Relaxed structures from a DFT study of Ir(MeCp)(cod) adsorbed on Ir(111) precovered with 5.6 CO per nm²

They can include metastable forms and reference structures, such as a clean host or a free molecule. Learned potentials proposed many of the starting structures, and made any amorphous part.

A slab (C23H19Ir151O9), relaxed in rev-vdW-DF2 with the first 100 atoms held:
202
Lattice="13.643 0 0 -6.8215 11.8152 0 0 0 32.5" pbc="T T F"
Ir 1.364 0.788 6
Ir 4.093 0.788 6
Ir 6.821 0.788 6
Ir 9.55 0.788 6
Ir 12.279 0.788 6
Ir 0 3.151 6
Ir 2.729 3.151 6
Ir 5.457 3.151 6
Ir 8.186 3.151 6
Ir 10.914 3.151 6
Ir -1.364 5.514 6
Ir 1.364 5.514 6
Ir 4.093 5.514 6
Ir 6.822 5.514 6
Ir 9.55 5.514 6
Ir -2.729 7.877 6
Ir 0 7.877 6
Ir 2.729 7.877 6
Ir 5.457 7.877 6
Ir 8.186 7.877 6
Ir -4.093 10.24 6
Ir -1.364 10.24 6
Ir 1.364 10.24 6
Ir 4.093 10.24 6
Ir 6.822 10.24 6
Ir 0 0 8.228
Ir 2.729 0 8.228
Ir 5.457 0 8.228
Ir 8.186 0 8.228
Ir 10.914 0 8.228
Ir -1.364 2.363 8.228
Ir 1.364 2.363 8.228
Ir 4.093 2.363 8.228
Ir 6.822 2.363 8.228
Ir 9.55 2.363 8.228
Ir -2.729 4.726 8.228
Ir 0 4.726 8.228
Ir 2.729 4.726 8.228
Ir 5.457 4.726 8.228
Ir 8.186 4.726 8.228
Ir -4.093 7.089 8.228
Ir -1.364 7.089 8.228
Ir 1.364 7.089 8.228
Ir 4.093 7.089 8.228
Ir 6.821 7.089 8.228
Ir -5.457 9.452 8.228
Ir -2.729 9.452 8.228
Ir 0 9.452 8.228
Ir 2.729 9.452 8.228
Ir 5.457 9.452 8.228
Ir 0 1.575 10.456
Ir 2.729 1.575 10.456
Ir 5.457 1.575 10.456
Ir 8.186 1.575 10.456
Ir 10.914 1.575 10.456
Ir -1.364 3.938 10.456
Ir 1.364 3.938 10.456
Ir 4.093 3.938 10.456
Ir 6.822 3.938 10.456
Ir 9.55 3.938 10.456
Ir -2.729 6.301 10.456
Ir 0 6.301 10.456
Ir 2.729 6.301 10.456
Ir 5.457 6.301 10.456
Ir 8.186 6.301 10.456
Ir -4.093 8.665 10.456
Ir -1.364 8.665 10.456
Ir 1.364 8.665 10.456
Ir 4.093 8.665 10.456
Ir 6.821 8.665 10.456
Ir -5.457 11.027 10.456
Ir -2.729 11.027 10.456
Ir 0 11.027 10.456
Ir 2.729 11.027 10.456
Ir 5.457 11.027 10.456
Ir 1.364 0.788 12.684
Ir 4.093 0.788 12.684
Ir 6.821 0.788 12.684
Ir 9.55 0.788 12.684
Ir 12.279 0.788 12.684
Ir 0 3.151 12.684
Ir 2.729 3.151 12.684
Ir 5.457 3.151 12.684
Ir 8.186 3.151 12.684
Ir 10.914 3.151 12.684
Ir -1.364 5.514 12.684
Ir 1.364 5.514 12.684
Ir 4.093 5.514 12.684
Ir 6.822 5.514 12.684
Ir 9.55 5.514 12.684
Ir -2.729 7.877 12.684
Ir 0 7.877 12.684
Ir 2.729 7.877 12.684
Ir 5.457 7.877 12.684
Ir 8.186 7.877 12.684
Ir -4.093 10.24 12.684
Ir -1.364 10.24 12.684
Ir 1.364 10.24 12.684
Ir 4.093 10.24 12.684
Ir 6.822 10.24 12.684
Ir 10.92 0 14.888
Ir -1.364 2.38 14.892
Ir 1.37 2.372 14.887
Ir 4.11 2.35 14.896
Ir 6.818 2.359 14.891
Ir 9.553 2.378 14.895
Ir 0.008 4.729 14.934
Ir 2.716 4.724 14.897
Ir 5.46 4.728 14.89
Ir 8.199 4.728 14.896
Ir 10.906 4.734 14.944
Ir -4.08 7.084 14.909
Ir -1.363 7.088 14.948
Ir 1.352 7.077 14.901
Ir 4.112 7.078 14.912
Ir 6.814 7.088 14.917
Ir -5.451 9.44 14.902
Ir -2.718 9.444 14.923
Ir -0.014 9.441 14.898
Ir 2.732 9.443 14.892
Ir 5.482 9.435 14.912
Ir -6.817 11.807 14.888
Ir -4.08 11.808 14.891
Ir -1.382 11.813 14.934
Ir 1.356 11.812 14.886
Ir 8.194 1.537 17.047
Ir -0.01 1.562 17.05
Ir 2.717 1.57 17.038
Ir 4.103 3.929 17.039
Ir 6.812 3.943 17.038
Ir 10.922 1.559 17.076
Ir -1.362 3.89 17.08
Ir 2.741 6.321 17.054
Ir 8.178 6.3 17.054
Ir -4.115 8.664 17.059
Ir 1.408 8.691 17.061
Ir 4.07 8.684 17.067
Ir -5.48 11.049 17.051
Ir 0.05 11.041 17.062
Ir 2.73 11.024 17.063
Ir 5.446 11.05 17.093
Ir 5.475 1.601 17.315
Ir 1.388 3.899 17.303
Ir 9.521 3.904 17.304
Ir -2.766 6.3 17.286
Ir 0.038 6.294 17.273
Ir 5.436 6.278 17.304
Ir -1.337 8.707 17.271
Ir 6.824 8.688 17.307
Ir -2.777 11.049 17.296
C 5.639 1.753 19.142
C 1.709 3.67 19.102
C 9.13 3.723 19.095
C 5.36 6 19.123
C 0.192 6.239 19.109
C -2.896 6.343 19.125
C 6.923 8.647 19.139
C -1.112 8.909 19.094
C -3.074 11.116 19.114
H 5.312 11.128 19.276
H 10.772 1.329 19.352
H 3.724 8.709 19.776
H 2.029 10.969 19.767
H -6.019 11.205 19.789
H -0.905 3.108 19.864
C 12.424 0.09 20.053
C 11.604 1.27 20.099
H 0.696 1.077 20.245
O 1.936 3.517 20.23
O 8.846 3.603 20.214
O -0.952 9.048 20.233
O 5.761 1.847 20.291
O 5.307 5.803 20.264
O 0.293 6.198 20.264
O -2.981 6.363 20.28
O 6.971 8.593 20.297
O -3.269 11.176 20.255
C 0.252 0.088 20.444
C 12.083 2.611 20.612
H 11.206 3.261 20.732
H 2.552 7.829 20.775
C 3.395 8.539 20.818
C 2.309 10.927 20.822
H 4.216 8.062 21.37
C 2.971 9.815 21.461
Ir 4.203 11.742 21.628
H 8.253 1.024 21.658
C 8.797 0.097 21.823
H 0.227 2.359 21.853
C -6.394 11.489 21.915
C -0.86 2.472 21.976
H 7.419 10.404 21.966
H 1.327 0.153 22.347
H -1.005 3.398 22.551
C 12.23 1.292 22.771
C 3.107 10.16 22.84
C 6.025 11.813 22.75
C 2.496 11.44 23.066
H 3.597 9.546 23.593
H 11.694 1.565 23.686
H 5.936 11.21 23.662
H 9.255 0.14 24.021

A slab (C23H19Ir151O9), relaxed in rev-vdW-DF2 with the first 100 atoms held:
202
Lattice="13.643 0 0 -6.8215 11.8152 0 0 0 32.5" pbc="T T F"
Ir 1.364 0.788 6
Ir 4.093 0.788 6
Ir 6.821 0.788 6
Ir 9.55 0.788 6
Ir 12.279 0.788 6
Ir 0 3.151 6
Ir 2.729 3.151 6
Ir 5.457 3.151 6
Ir 8.186 3.151 6
Ir 10.914 3.151 6
Ir -1.364 5.514 6
Ir 1.364 5.514 6
Ir 4.093 5.514 6
Ir 6.822 5.514 6
Ir 9.55 5.514 6
Ir -2.729 7.877 6
Ir 0 7.877 6
Ir 2.729 7.877 6
Ir 5.457 7.877 6
Ir 8.186 7.877 6
Ir -4.093 10.24 6
Ir -1.364 10.24 6
Ir 1.364 10.24 6
Ir 4.093 10.24 6
Ir 6.822 10.24 6
Ir 0 0 8.228
Ir 2.729 0 8.228
Ir 5.457 0 8.228
Ir 8.186 0 8.228
Ir 10.914 0 8.228
Ir -1.364 2.363 8.228
Ir 1.364 2.363 8.228
Ir 4.093 2.363 8.228
Ir 6.822 2.363 8.228
Ir 9.55 2.363 8.228
Ir -2.729 4.726 8.228
Ir 0 4.726 8.228
Ir 2.729 4.726 8.228
Ir 5.457 4.726 8.228
Ir 8.186 4.726 8.228
Ir -4.093 7.089 8.228
Ir -1.364 7.089 8.228
Ir 1.364 7.089 8.228
Ir 4.093 7.089 8.228
Ir 6.821 7.089 8.228
Ir -5.457 9.452 8.228
Ir -2.729 9.452 8.228
Ir 0 9.452 8.228
Ir 2.729 9.452 8.228
Ir 5.457 9.452 8.228
Ir 0 1.575 10.456
Ir 2.729 1.575 10.456
Ir 5.457 1.575 10.456
Ir 8.186 1.575 10.456
Ir 10.914 1.575 10.456
Ir -1.364 3.938 10.456
Ir 1.364 3.938 10.456
Ir 4.093 3.938 10.456
Ir 6.822 3.938 10.456
Ir 9.55 3.938 10.456
Ir -2.729 6.301 10.456
Ir 0 6.301 10.456
Ir 2.729 6.301 10.456
Ir 5.457 6.301 10.456
Ir 8.186 6.301 10.456
Ir -4.093 8.665 10.456
Ir -1.364 8.665 10.456
Ir 1.364 8.665 10.456
Ir 4.093 8.665 10.456
Ir 6.821 8.665 10.456
Ir -5.457 11.027 10.456
Ir -2.729 11.027 10.456
Ir 0 11.027 10.456
Ir 2.729 11.027 10.456
Ir 5.457 11.027 10.456
Ir 1.364 0.788 12.684
Ir 4.093 0.788 12.684
Ir 6.821 0.788 12.684
Ir 9.55 0.788 12.684
Ir 12.279 0.788 12.684
Ir 0 3.151 12.684
Ir 2.729 3.151 12.684
Ir 5.457 3.151 12.684
Ir 8.186 3.151 12.684
Ir 10.914 3.151 12.684
Ir -1.364 5.514 12.684
Ir 1.364 5.514 12.684
Ir 4.093 5.514 12.684
Ir 6.822 5.514 12.684
Ir 9.55 5.514 12.684
Ir -2.729 7.877 12.684
Ir 0 7.877 12.684
Ir 2.729 7.877 12.684
Ir 5.457 7.877 12.684
Ir 8.186 7.877 12.684
Ir -4.093 10.24 12.684
Ir -1.364 10.24 12.684
Ir 1.364 10.24 12.684
Ir 4.093 10.24 12.684
Ir 6.822 10.24 12.684
Ir 5.445 -0.001 14.91
Ir 8.186 0.008 14.892
Ir -1.368 2.37 14.891
Ir 1.364 2.36 14.888
Ir 4.085 2.353 14.901
Ir 6.838 2.369 14.937
Ir 9.535 2.361 14.9
Ir -2.718 4.727 14.924
Ir -0.019 4.726 14.899
Ir 2.727 4.734 14.892
Ir 5.463 4.72 14.895
Ir 8.179 4.713 14.901
Ir -4.088 7.086 14.897
Ir -1.376 7.073 14.905
Ir 1.373 7.094 14.928
Ir 4.076 7.087 14.905
Ir 6.819 7.095 14.893
Ir 0.006 9.445 14.894
Ir 2.72 9.439 14.904
Ir -2.728 9.461 14.901
Ir 5.467 9.457 14.929
Ir 8.166 9.451 14.907
Ir 4.098 11.807 14.898
Ir 6.814 11.802 14.901
Ir 2.742 0.013 14.956
Ir -0.011 1.569 17.041
Ir 10.919 1.577 17.042
Ir 4.097 3.939 17.039
Ir 1.357 3.959 17.037
Ir 5.456 6.3 17.043
Ir 8.184 6.296 17.042
Ir -4.088 8.679 17.046
Ir -1.369 8.668 17.043
Ir -0.007 11.03 17.046
Ir 2.729 11.023 17.047
Ir 5.443 1.566 17.068
Ir 9.545 3.933 17.057
Ir -0.006 6.297 17.063
Ir 4.086 8.663 17.063
Ir -5.453 11.025 17.072
Ir -2.722 11.025 17.231
Ir 2.712 1.591 17.301
Ir 8.202 1.556 17.304
Ir -1.351 3.92 17.3
Ir 6.813 3.962 17.309
Ir -2.739 6.324 17.3
Ir 2.74 6.285 17.306
Ir 6.829 8.643 17.304
Ir 1.352 8.69 17.301
Ir 5.45 11.049 17.312
C 2.38 2.113 19.035
C 8.429 1.405 19.121
C -1.226 3.735 19.129
C 6.757 4.125 19.139
C 2.828 6.116 19.138
C -2.928 6.309 19.122
C 6.878 8.398 19.122
C 1.243 8.815 19.128
C 5.405 11.183 19.145
H -1.51 10.314 19.398
H 5.074 1.785 19.527
C -2.535 10.726 19.509
H -3.755 8.793 19.624
C -3.579 9.798 20.01
O 2.146 2.5 20.108
O 8.58 1.308 20.269
O -1.146 3.616 20.279
O 6.72 4.22 20.295
O 2.879 6.007 20.291
O -3.072 6.287 20.276
O 6.913 8.23 20.272
O 1.161 8.893 20.284
O 5.392 11.264 20.303
C 4.18 0.068 20.431
C 5.123 1.217 20.481
H 6.161 0.881 20.593
C -4.441 10.489 20.903
C -3.842 11.76 21.181
H 4.879 1.913 21.295
H -5.375 10.117 21.317
H -1.359 7.719 21.483
H 2.586 0.698 21.859
Ir -2.429 10.142 21.863
H -3.587 7.734 22.36
C -1.504 8.281 22.413
H 0.982 10.04 22.56
H 6.27 0.047 22.805
H 0.532 7.783 22.861
C -2.834 8.302 22.917
C -0.887 10.873 23.139
C -0.26 8.419 23.283
C 0.236 9.876 23.35
C -2.124 10.832 23.863
H -2.651 11.784 23.986
H -0.468 8.024 24.289
H 0.75 10.074 24.309
C -3.193 8.585 24.358
H -4.276 8.783 24.4
C -2.428 9.792 24.934
H -3.021 7.682 24.974
H -1.489 9.467 25.407
H -3.027 10.257 25.73

A slab (C23H19Ir151O9), relaxed in rev-vdW-DF2 with the first 100 atoms held:
202
Lattice="13.643 0 0 -6.8215 11.8152 0 0 0 32.5" pbc="T T F"
Ir 1.364 0.788 6
Ir 4.093 0.788 6
Ir 6.821 0.788 6
Ir 9.55 0.788 6
Ir 12.279 0.788 6
Ir 0 3.151 6
Ir 2.729 3.151 6
Ir 5.457 3.151 6
Ir 8.186 3.151 6
Ir 10.914 3.151 6
Ir -1.364 5.514 6
Ir 1.364 5.514 6
Ir 4.093 5.514 6
Ir 6.822 5.514 6
Ir 9.55 5.514 6
Ir -2.729 7.877 6
Ir 0 7.877 6
Ir 2.729 7.877 6
Ir 5.457 7.877 6
Ir 8.186 7.877 6
Ir -4.093 10.24 6
Ir -1.364 10.24 6
Ir 1.364 10.24 6
Ir 4.093 10.24 6
Ir 6.822 10.24 6
Ir 0 0 8.228
Ir 2.729 0 8.228
Ir 5.457 0 8.228
Ir 8.186 0 8.228
Ir 10.914 0 8.228
Ir -1.364 2.363 8.228
Ir 1.364 2.363 8.228
Ir 4.093 2.363 8.228
Ir 6.822 2.363 8.228
Ir 9.55 2.363 8.228
Ir -2.729 4.726 8.228
Ir 0 4.726 8.228
Ir 2.729 4.726 8.228
Ir 5.457 4.726 8.228
Ir 8.186 4.726 8.228
Ir -4.093 7.089 8.228
Ir -1.364 7.089 8.228
Ir 1.364 7.089 8.228
Ir 4.093 7.089 8.228
Ir 6.821 7.089 8.228
Ir -5.457 9.452 8.228
Ir -2.729 9.452 8.228
Ir 0 9.452 8.228
Ir 2.729 9.452 8.228
Ir 5.457 9.452 8.228
Ir 0 1.575 10.456
Ir 2.729 1.575 10.456
Ir 5.457 1.575 10.456
Ir 8.186 1.575 10.456
Ir 10.914 1.575 10.456
Ir -1.364 3.938 10.456
Ir 1.364 3.938 10.456
Ir 4.093 3.938 10.456
Ir 6.822 3.938 10.456
Ir 9.55 3.938 10.456
Ir -2.729 6.301 10.456
Ir 0 6.301 10.456
Ir 2.729 6.301 10.456
Ir 5.457 6.301 10.456
Ir 8.186 6.301 10.456
Ir -4.093 8.665 10.456
Ir -1.364 8.665 10.456
Ir 1.364 8.665 10.456
Ir 4.093 8.665 10.456
Ir 6.821 8.665 10.456
Ir -5.457 11.027 10.456
Ir -2.729 11.027 10.456
Ir 0 11.027 10.456
Ir 2.729 11.027 10.456
Ir 5.457 11.027 10.456
Ir 1.364 0.788 12.684
Ir 4.093 0.788 12.684
Ir 6.821 0.788 12.684
Ir 9.55 0.788 12.684
Ir 12.279 0.788 12.684
Ir 0 3.151 12.684
Ir 2.729 3.151 12.684
Ir 5.457 3.151 12.684
Ir 8.186 3.151 12.684
Ir 10.914 3.151 12.684
Ir -1.364 5.514 12.684
Ir 1.364 5.514 12.684
Ir 4.093 5.514 12.684
Ir 6.822 5.514 12.684
Ir 9.55 5.514 12.684
Ir -2.729 7.877 12.684
Ir 0 7.877 12.684
Ir 2.729 7.877 12.684
Ir 5.457 7.877 12.684
Ir 8.186 7.877 12.684
Ir -4.093 10.24 12.684
Ir -1.364 10.24 12.684
Ir 1.364 10.24 12.684
Ir 4.093 10.24 12.684
Ir 6.822 10.24 12.684
Ir 8.19 0 14.892
Ir 10.929 0.002 14.908
Ir -1.361 2.379 14.911
Ir 1.353 2.365 14.897
Ir 4.086 2.373 14.888
Ir 6.828 2.368 14.874
Ir 9.564 2.386 14.906
Ir 0.016 4.714 14.931
Ir 2.725 4.744 14.919
Ir 8.196 4.727 14.892
Ir 10.915 4.719 14.92
Ir 5.45 4.754 14.903
Ir -4.085 7.094 14.897
Ir -1.363 7.091 14.906
Ir 1.364 7.08 14.9
Ir 4.101 7.077 14.924
Ir 6.818 7.096 14.903
Ir -2.732 9.428 14.936
Ir -0.011 9.443 14.899
Ir 2.735 9.445 14.886
Ir -5.455 9.468 14.925
Ir 5.467 9.463 14.905
Ir -4.102 11.802 14.898
Ir -1.374 11.802 14.884
Ir 6.817 11.812 14.918
Ir 6.801 3.911 17.042
Ir 8.186 6.297 17.044
Ir -0.018 1.574 17.06
Ir 2.775 1.571 17.053
Ir 5.457 1.58 17.051
Ir 8.166 1.559 17.058
Ir 10.896 1.56 17.069
Ir 4.122 3.907 17.061
Ir -2.729 6.3 17.056
Ir -0.005 6.305 17.058
Ir 1.38 8.696 17.053
Ir 4.079 8.684 17.058
Ir 6.812 8.651 17.059
Ir 2.705 11.027 17.064
Ir -2.707 11.058 17.061
Ir 0.004 11.057 17.081
Ir -1.372 3.929 17.288
Ir 1.388 3.902 17.296
Ir 9.503 3.924 17.31
Ir 2.709 6.336 17.297
Ir 5.485 6.291 17.305
Ir -4.102 8.633 17.293
Ir -1.329 8.661 17.303
Ir 5.416 11.023 17.298
Ir -5.436 11.06 17.28
C 1.656 3.649 19.104
C -1.355 3.968 19.13
C 9.28 3.972 19.134
C 5.678 6.285 19.137
C 2.588 6.572 19.12
C -4.205 8.452 19.124
C -1.063 8.555 19.12
C 5.352 10.875 19.131
C -5.361 11.313 19.104
H -0.216 11.341 19.324
H 7.487 1.765 19.558
H -2.514 10.917 19.652
H 5.155 3.052 20.015
C 6.113 0.181 20.099
H 4.035 0.744 20.213
C 6.658 1.501 20.239
O 1.843 3.482 20.236
O -5.323 11.487 20.249
H 9.877 0.851 20.264
O -1.343 3.994 20.288
O 9.13 3.993 20.285
O 5.803 6.28 20.289
O 2.506 6.739 20.265
O -4.26 8.342 20.276
O -0.878 8.482 20.264
H 2.337 10.065 20.327
O 5.333 10.752 20.283
C -2.162 11.67 20.388
C 5.874 2.68 20.775
H 6.585 3.501 20.955
C 9.549 0.307 21.149
C 2.355 10.74 21.183
Ir 7.403 0.226 21.77
H -2.26 10.03 21.805
C -2.338 11.127 21.819
H 4.112 2.017 21.894
C 5.15 2.33 22.092
H 1.093 8.46 22.213
H -3.349 11.365 22.198
C 9.428 0.844 22.473
C 1.977 10.396 22.518
H 5.078 3.235 22.714
H 9.677 1.856 22.781
C -1.273 11.661 22.757
C 5.877 1.239 22.877
C 1.579 9.043 23.007
H 2.469 8.481 23.337
C 2.099 11.6 23.308
H -1.109 11.038 23.646
H 6.282 1.561 23.842
H 0.893 9.111 23.862
H 1.907 11.668 24.377

A slab (C23H19Ir151O9), relaxed in rev-vdW-DF2 with the first 100 atoms held:
202
Lattice="13.643 0 0 -6.8215 11.8152 0 0 0 32.5" pbc="T T F"
Ir 1.364 0.788 6
Ir 4.093 0.788 6
Ir 6.821 0.788 6
Ir 9.55 0.788 6
Ir 12.279 0.788 6
Ir 0 3.151 6
Ir 2.729 3.151 6
Ir 5.457 3.151 6
Ir 8.186 3.151 6
Ir 10.914 3.151 6
Ir -1.364 5.514 6
Ir 1.364 5.514 6
Ir 4.093 5.514 6
Ir 6.822 5.514 6
Ir 9.55 5.514 6
Ir -2.729 7.877 6
Ir 0 7.877 6
Ir 2.729 7.877 6
Ir 5.457 7.877 6
Ir 8.186 7.877 6
Ir -4.093 10.24 6
Ir -1.364 10.24 6
Ir 1.364 10.24 6
Ir 4.093 10.24 6
Ir 6.822 10.24 6
Ir 0 0 8.228
Ir 2.729 0 8.228
Ir 5.457 0 8.228
Ir 8.186 0 8.228
Ir 10.914 0 8.228
Ir -1.364 2.363 8.228
Ir 1.364 2.363 8.228
Ir 4.093 2.363 8.228
Ir 6.822 2.363 8.228
Ir 9.55 2.363 8.228
Ir -2.729 4.726 8.228
Ir 0 4.726 8.228
Ir 2.729 4.726 8.228
Ir 5.457 4.726 8.228
Ir 8.186 4.726 8.228
Ir -4.093 7.089 8.228
Ir -1.364 7.089 8.228
Ir 1.364 7.089 8.228
Ir 4.093 7.089 8.228
Ir 6.821 7.089 8.228
Ir -5.457 9.452 8.228
Ir -2.729 9.452 8.228
Ir 0 9.452 8.228
Ir 2.729 9.452 8.228
Ir 5.457 9.452 8.228
Ir 0 1.575 10.456
Ir 2.729 1.575 10.456
Ir 5.457 1.575 10.456
Ir 8.186 1.575 10.456
Ir 10.914 1.575 10.456
Ir -1.364 3.938 10.456
Ir 1.364 3.938 10.456
Ir 4.093 3.938 10.456
Ir 6.822 3.938 10.456
Ir 9.55 3.938 10.456
Ir -2.729 6.301 10.456
Ir 0 6.301 10.456
Ir 2.729 6.301 10.456
Ir 5.457 6.301 10.456
Ir 8.186 6.301 10.456
Ir -4.093 8.665 10.456
Ir -1.364 8.665 10.456
Ir 1.364 8.665 10.456
Ir 4.093 8.665 10.456
Ir 6.821 8.665 10.456
Ir -5.457 11.027 10.456
Ir -2.729 11.027 10.456
Ir 0 11.027 10.456
Ir 2.729 11.027 10.456
Ir 5.457 11.027 10.456
Ir 1.364 0.788 12.684
Ir 4.093 0.788 12.684
Ir 6.821 0.788 12.684
Ir 9.55 0.788 12.684
Ir 12.279 0.788 12.684
Ir 0 3.151 12.684
Ir 2.729 3.151 12.684
Ir 5.457 3.151 12.684
Ir 8.186 3.151 12.684
Ir 10.914 3.151 12.684
Ir -1.364 5.514 12.684
Ir 1.364 5.514 12.684
Ir 4.093 5.514 12.684
Ir 6.822 5.514 12.684
Ir 9.55 5.514 12.684
Ir -2.729 7.877 12.684
Ir 0 7.877 12.684
Ir 2.729 7.877 12.684
Ir 5.457 7.877 12.684
Ir 8.186 7.877 12.684
Ir -4.093 10.24 12.684
Ir -1.364 10.24 12.684
Ir 1.364 10.24 12.684
Ir 4.093 10.24 12.684
Ir 6.822 10.24 12.684
Ir 10.919 0.001 14.888
Ir -1.365 2.38 14.893
Ir 1.37 2.373 14.887
Ir 4.11 2.351 14.896
Ir 6.818 2.359 14.891
Ir 9.552 2.378 14.896
Ir 0.008 4.729 14.934
Ir 2.716 4.725 14.896
Ir 5.459 4.73 14.89
Ir 8.199 4.729 14.895
Ir 10.905 4.734 14.944
Ir -4.08 7.085 14.909
Ir -1.363 7.089 14.948
Ir 1.352 7.078 14.901
Ir 4.112 7.079 14.911
Ir 6.813 7.09 14.918
Ir -5.452 9.44 14.902
Ir -2.719 9.444 14.923
Ir -0.015 9.441 14.898
Ir 2.731 9.443 14.892
Ir 5.482 9.436 14.911
Ir -6.818 11.808 14.887
Ir -4.08 11.808 14.89
Ir -1.383 11.813 14.934
Ir 1.355 11.813 14.886
Ir 8.192 1.538 17.047
Ir -0.009 1.562 17.049
Ir 2.716 1.571 17.038
Ir 4.104 3.931 17.039
Ir 6.811 3.945 17.038
Ir 10.922 1.561 17.079
Ir -1.362 3.892 17.08
Ir 2.741 6.322 17.054
Ir 8.176 6.302 17.054
Ir -4.115 8.665 17.059
Ir 1.407 8.692 17.061
Ir 4.07 8.685 17.067
Ir -5.48 11.05 17.051
Ir 0.049 11.042 17.062
Ir 2.729 11.024 17.062
Ir 5.445 11.051 17.091
Ir 5.474 1.602 17.315
Ir 1.388 3.9 17.302
Ir 9.518 3.906 17.303
Ir -2.766 6.301 17.286
Ir 0.038 6.295 17.273
Ir 5.435 6.281 17.306
Ir -1.338 8.708 17.271
Ir 6.823 8.69 17.309
Ir -2.778 11.05 17.296
C 5.628 1.759 19.142
C 1.719 3.677 19.1
C 9.105 3.735 19.09
C 5.343 6.031 19.128
C 0.192 6.241 19.109
C -2.894 6.341 19.125
C 6.918 8.673 19.142
C -1.117 8.91 19.094
C -3.081 11.117 19.114
H 10.759 1.366 19.302
H 5.291 11.158 19.297
H -0.901 3.143 19.788
H 3.664 8.796 19.796
H 1.981 11.06 19.755
H -6.042 11.239 19.841
C 12.398 0.136 20.056
C 11.588 1.323 20.06
O 1.954 3.529 20.227
O 8.807 3.623 20.207
O -0.959 9.049 20.234
H 0.669 1.12 20.257
O 5.742 1.856 20.292
O 5.277 5.858 20.272
O 0.292 6.2 20.263
O -2.977 6.357 20.281
O 6.964 8.639 20.301
O -3.281 11.177 20.254
C 0.22 0.138 20.469
C 12.07 2.675 20.539
H 11.198 3.337 20.625
H 2.486 7.93 20.799
C 3.332 8.638 20.838
C 2.255 11.03 20.811
H 4.151 8.164 21.396
C 2.91 9.922 21.466
Ir 10.972 0.032 21.616
H 8.206 1.141 21.619
C 8.746 0.214 21.797
H 0.191 2.453 21.819
C -0.898 2.573 21.919
H 7.338 10.486 22.031
C -6.455 11.572 21.952
H 1.267 0.231 22.387
H -1.05 3.517 22.463
C 12.172 1.419 22.738
C 12.778 0.12 22.762
C 3.042 10.283 22.841
C 2.439 11.571 23.048
H 11.626 1.722 23.637
H 3.526 9.677 23.604
H 5.848 11.36 23.689
H 9.197 0.284 23.997
